At the LAK on r²SCAN geometries level, an O atom (bonded to 1 Ga and 2 Zn at 1.82 to 2.00 Å) in amorphous ternary oxide containing gallium and zinc in a mole ratio of 1 to 1 (defect-free, quenched sample 8) (remark: such values missed their lab check; a learned potential made the glass) shows a ¹⁷O C_Q of 5.20 MHz. According to HSE06 on r²SCAN geometries, an O atom (bonded to 2 In and 2 Zn; 2.82 Å from the defect) at interstitial H (charge -1; as H on metal; nearest metals Zn at 1.6 Å, In at 1.8 Å, Zn at 2.3 Å, Zn at 3.3 Å and In at 3.4 Å) in amorphous In-Zn oxide (In:Zn = 1:2) (remark: such values missed their lab check; a learned potential made the glass; usually not the lowest form at this charge) has a ¹⁷O C_Q of 2.04 MHz. According to r2SCAN meta-GGA, an O atom (neighbours In at 2.05 Å (which has 5 O), In at 2.07 Å (6 O), In at 2.13 Å (6 O); 3.35 Å from the defect) at an O vacancy holding one H (charge +1; as H on metal; the missing O was bonded to 2 In and 1 Ga; nearest metals Ga at 2.0 Å, In at 2.3 Å, In at 2.7 Å, Zn at 3.7 Å and Ga at 3.8 Å) in amorphous indium gallium zinc oxide with an atomic ratio of In:Ga:Zn = 10:1:1 (remark: such values missed their lab check; a learned potential made the glass) has a ¹⁷O C_Q of 5.78 MHz and an electric-field-gradient (EFG) asymmetry η of 0.45. According to r2SCAN meta-GGA, an O atom (bonded to 1 Ga and 3 Zn; 2.99 Å from the defect) at interstitial H (charge +1; as a hydroxyl; nearest metals Ga at 2.4 Å, Zn at 2.5 Å, Zn at 2.6 Å, Zn at 2.8 Å and Ga at 2.9 Å) in amorphous Ga-Zn oxide (Ga:Zn = 1:2) (remark: such values missed their lab check; a learned potential made the glass; includes a lasting rearrangement of the glass) has a ¹⁷O C_Q of -2.19 MHz and an electric-field-gradient (EFG) asymmetry η of 0.79. According to HSE06 on r²SCAN geometries, an O atom (bonded to 3 Ga; 1.87 Å from the defect) at an O vacancy with one H 3.2 Å away (charge -1; as H on metal; the missing O was bonded to 3 Ga; the metals nearest to the vacant site are Ga at 1.6 Å, In at 1.8 Å, Ga at 2.1 Å, Ga at 3.1 Å and Ga at 3.4 Å) in amorphous ternary oxide containing indium and gallium in a mole ratio of 1 to 5 (remark: such values missed their lab check; a learned potential made the glass; metals trap two of the electrons, and in HSE06 such forms are almost never as stable as charge +1) has a ¹⁷O C_Q of 5.92 MHz. According to LAK on r²SCAN geometries, an O atom (bonded to 1 In and 3 Zn; 3.37 Å from the defect) at an O vacancy holding one H (charge +1; as H on metal; the missing O was bonded to 1 In and 3 Zn; nearest metals Zn at 1.8 Å, Zn at 2.0 Å, In at 2.4 Å, Zn at 2.5 Å and Zn at 3.0 Å) in amorphous In-Zn oxide (In:Zn = 1:3) (remark: such values missed their lab check; a learned potential made the glass) has a ¹⁷O C_Q of 1.62 MHz. At the r2SCAN meta-GGA level, an O atom (bonded to 1 In and 2 Ga; 2.75 Å from the defect) at an O vacancy holding two H (charge +2; as one H on metal and a hydroxyl; the missing O was bonded to 3 Ga; nearest metals Ga at 1.8 Å, Ga at 2.3 Å, Ga at 2.7 Å, Ga at 3.0 Å and Ga at 3.0 Å) in amorphous ternary oxide containing indium and gallium in a mole ratio of 1 to 2 (remark: such values missed their lab check; a learned potential made the glass) shows a ¹⁷O C_Q of 5.33 MHz and an electric-field-gradient (EFG) asymmetry η of 0.36. According to LAK on r²SCAN geometries, an O atom (bonded to 2 Ga and 2 Zn at 1.84 to 2.34 Å) in amorphous indium gallium zinc oxide with an atomic ratio of In:Ga:Zn = 2:3:1 (defect-free, quenched sample 3) (remark: such values missed their lab check; a learned potential made the glass) has a ¹⁷O C_Q of -3.13 MHz. At the LAK on r²SCAN geometries level, an O atom (bonded to 4 In; 2.81 Å from the defect) at interstitial H (charge +1; as a hydroxyl; nearest metals Ga at 2.4 Å, In at 2.6 Å, In at 2.7 Å, In at 2.8 Å and In at 3.1 Å) in amorphous ternary oxide containing indium and gallium in a mole ratio of 3 to 1 (remark: such values missed their lab check; a learned potential made the glass; the sign means little, as η is near 1) shows a ¹⁷O C_Q of 1.79 MHz. At the LAK on r²SCAN geometries level, an O atom (bonded to 1 In and 3 Zn; 2.95 Å from the defect) at interstitial H (charge -1; as H on metal; nearest metals Zn at 1.7 Å, Zn at 1.7 Å, Zn at 2.5 Å, Zn at 2.7 Å and In at 3.0 Å) in amorphous indium gallium zinc oxide with an atomic ratio of In:Ga:Zn = 2:1:3 (remark: such values missed their lab check; a learned potential made the glass; usually not the lowest form at this charge; includes a lasting rearrangement of the glass) shows a ¹⁷O C_Q of 3.22 MHz. At the r²SCAN with semicore states level, an O atom (bonded to 4 In at 2.12 to 2.55 Å) in amorphous In-Zn oxide (In:Zn = 2:1) (defect-free, quenched sample 6) (remark: such values missed their lab check; a learned potential made the glass) shows a ¹⁷O C_Q of 2.02 MHz. According to HSE06 on r²SCAN geometries, an O atom (bonded to 3 In; 2.85 Å from the defect) at interstitial H (charge +1; as a hydroxyl; nearest metals In at 2.5 Å, In at 2.6 Å, In at 2.7 Å, In at 2.8 Å and Zn at 2.9 Å) in amorphous In-Zn oxide (In:Zn = 5:1) (remark: such values missed their lab check; a learned potential made the glass) has a ¹⁷O C_Q of 5.90 MHz. At the LAK on r²SCAN geometries level, an O atom (bonded to 2 In and 2 Zn; 3.25 Å from the defect) at an O vacancy (charge +2; the missing O was bonded to 2 In and 2 Zn; nearest metals In at 2.1 Å, In at 2.2 Å, Zn at 2.4 Å, Zn at 2.7 Å and Zn at 3.3 Å) in amorphous ternary oxide containing indium and zinc in a mole ratio of 1 to 1 (remark: such values missed their lab check; a learned potential made the glass) shows a ¹⁷O C_Q of -1.98 MHz. According to HSE06 on r²SCAN geometries, an O atom (bonded to 3 Ga and 1 Zn; 3.75 Å from the defect) at interstitial H (charge -1; as a hydroxyl; nearest metals Ga at 2.5 Å, Zn at 2.5 Å, Zn at 2.5 Å, Zn at 2.6 Å and Ga at 2.7 Å) in amorphous Ga-Zn oxide (Ga:Zn = 2:1) (remark: such values missed their lab check; a learned potential made the glass; metals trap two of the electrons; includes a lasting rearrangement of the glass) has a ¹⁷O C_Q of -2.52 MHz. At the r2SCAN meta-GGA level, an O atom (bonded to 1 In and 2 Zn; 3.08 Å from the defect) at an O vacancy holding one H (charge -1; as H on metal; the missing O was bonded to 1 In, 1 Ga and 2 Zn; nearest metals Zn at 1.6 Å, Ga at 1.7 Å, Zn at 2.0 Å, In at 2.6 Å and Zn at 3.2 Å) in amorphous indium gallium zinc oxide with an atomic ratio of In:Ga:Zn = 4:2:3 (remark: such values missed their lab check; a learned potential made the glass; it may ionize in a larger cell; metals trap two of the electrons, and in HSE06 such forms are almost never as stable as charge +1) shows a ¹⁷O C_Q of 4.90 MHz and an electric-field-gradient (EFG) asymmetry η of 0.75. According to HSE06 on r²SCAN geometries, an O atom (bonded to 3 In and 1 Zn; 3.02 Å from the defect) at interstitial H (charge -1; as a hydroxyl; nearest metals Zn at 2.6 Å, In at 2.6 Å, Ga at 2.6 Å, Zn at 2.6 Å and Ga at 2.7 Å) in amorphous indium gallium zinc oxide with an atomic ratio of In:Ga:Zn = 5:1:3 (remark: such values missed their lab check; a learned potential made the glass; it may ionize in a larger cell; metals trap two of the electrons, and in HSE06 such forms are almost never as stable as charge +1; includes a lasting rearrangement of the glass) has a ¹⁷O C_Q of 2.22 MHz. At the r2SCAN meta-GGA level, an O atom (bonded to 3 In and 1 Zn; 3.58 Å from the defect) at interstitial H (charge +1; as a hydroxyl; nearest metals In at 2.4 Å, Zn at 2.5 Å, In at 2.6 Å, In at 2.7 Å and In at 3.0 Å) in amorphous indium gallium zinc oxide with an atomic ratio of In:Ga:Zn = 5:1:6 (remark: such values missed their lab check; a learned potential made the glass) shows a ¹⁷O C_Q of 2.58 MHz and an electric-field-gradient (EFG) asymmetry η of 0.84. According to r2SCAN meta-GGA, an O atom (bonded to 4 In; 2.86 Å from the defect) at an O vacancy holding one H (charge -1; as H on metal; the missing O was bonded to 2 In, 1 Ga and 1 Zn; nearest metals Zn at 2.0 Å, Ga at 2.1 Å, In at 2.3 Å, In at 2.5 Å and In at 3.2 Å) in amorphous indium gallium zinc oxide with an atomic ratio of In:Ga:Zn = 3:1:1 (remark: such values missed their lab check; a learned potential made the glass; it may ionize in a larger cell; metals trap two of the electrons, and in HSE06 such forms are almost never as stable as charge +1) has a ¹⁷O C_Q of 1.80 MHz and an electric-field-gradient (EFG) asymmetry η of 0.21. According to LAK on r²SCAN geometries, an O atom (bonded to 2 Ga and 1 Zn; 3.05 Å from the defect) at an O vacancy (charge +2; the missing O was bonded to 2 Ga and 1 Zn; nearest metals Ga at 2.0 Å, Ga at 2.1 Å, Zn at 2.5 Å, Ga at 3.6 Å and Zn at 3.7 Å) in amorphous ternary oxide containing gallium and zinc in a mole ratio of 5 to 1 (remark: such values missed their lab check; a learned potential made the glass) has a ¹⁷O C_Q of 5.19 MHz. At the HSE06 on r²SCAN geometries level, an O atom (bonded to 3 In and 1 Ga; 2.89 Å from the defect) at interstitial H (charge -1; as a hydroxyl; nearest metals In at 2.4 Å, Ga at 2.4 Å, Ga at 2.5 Å, Ga at 2.8 Å and Ga at 3.1 Å) in amorphous ternary oxide containing indium and gallium in a mole ratio of 1 to 1 (remark: such values missed their lab check; a learned potential made the glass; it may ionize in a larger cell; metals trap two of the electrons, and in HSE06 such forms are almost never as stable as charge +1) shows a ¹⁷O C_Q of 4.23 MHz. According to r2SCAN meta-GGA, an O atom (bonded to 3 In and 1 Zn; 2.83 Å from the defect) at interstitial H (charge -1; as a hydroxyl; nearest metals Zn at 2.5 Å, In at 2.5 Å, In at 2.7 Å, In at 2.8 Å and In at 3.0 Å) in amorphous In-Ga-Zn oxide (In:Ga:Zn = 4:1:1) (remark: such values missed their lab check; a learned potential made the glass; metals trap two of the electrons, and in HSE06 such forms are almost never as stable as charge +1; includes a lasting rearrangement of the glass; the sign means little, as η is near 1) has a ¹⁷O C_Q of 2.26 MHz and an electric-field-gradient (EFG) asymmetry η of 0.93. According to HSE06 on r²SCAN geometries, an O atom (bonded to 1 Ga and 3 Zn; 3.07 Å from the defect) at an O vacancy (charge +2; the missing O was bonded to 1 In and 3 Zn; nearest metals Zn at 1.9 Å, Zn at 2.4 Å, Zn at 2.4 Å, In at 2.6 Å and Zn at 3.1 Å) in amorphous indium gallium zinc oxide with an atomic ratio of In:Ga:Zn = 2:1:2 (remark: such values missed their lab check; a learned potential made the glass; the sign means little, as η is near 1) has a ¹⁷O C_Q of 2.92 MHz. At the LAK on r²SCAN geometries level, an O atom (bonded to 1 In, 1 Ga and 1 Zn; 2.98 Å from the defect) at an O vacancy (charge +2; the missing O was bonded to 2 In and 1 Ga; nearest metals In at 2.2 Å, Ga at 2.8 Å, In at 3.0 Å, Zn at 3.2 Å and Ga at 3.3 Å) in amorphous indium gallium zinc oxide with an atomic ratio of In:Ga:Zn = 1:3:2 (remark: such values missed their lab check; a learned potential made the glass) shows a ¹⁷O C_Q of 5.15 MHz. At the HSE06 on r²SCAN geometries level, an O atom (neighbours Ga at 1.78 Å (which has 4 O), Ga at 1.82 Å (4 O); 2.41 Å from the defect) at interstitial H (charge -1; as H on metal; nearest metals Ga at 1.6 Å, Ga at 1.8 Å, Ga at 2.8 Å, Ga at 2.9 Å and Ga at 3.0 Å) in amorphous Ga2O3 (remark: such values missed their lab check; a learned potential made the glass; usually not the lowest form at this charge) shows a ¹⁷O C_Q of -6.11 MHz and an electric-field-gradient (EFG) asymmetry η of 0.61.